DFT results

## 52.2°-misoriented bicrystal of CsCl-type RhAl with Al replaced by Rh at the asymmetric Σ75 (3 -4 0)/(2 -11 10) interface, lowest arrangement found, 6.01 antisite atoms per nm²
PBEsol results
remark: not checked against measurements; a lower structure may exist
mean segregation energy E$_{seg}$ per antisite atom referenced to a substitutional site in bulk RhAl (negative = favorable): -0.81 eV